compound	symmetry	method	result
monoclinic MoO12W3	Cm, no. 8	PBE0	highest zone-center phonon frequency of the computed cell 1076 cm-1
trigonal GeLa3Te2	P-3m1, no. 164	GGA-PBEsol	ρλ figure of merit for basal-plane transport 27.24 10⁻¹⁶ Ω m²; ρ × λ parallel to the c axis 27.55 10⁻¹⁶ Ω m²; Voigt-Reuss-Hill Poisson ratio ν_VRH 0.276; longitudinal sound speed in the polycrystalline material 3.936 km s⁻¹; polycrystalline transverse sound velocity 2.188 km s⁻¹; Debye temperature Θ_D from the average sound velocity 229.1 K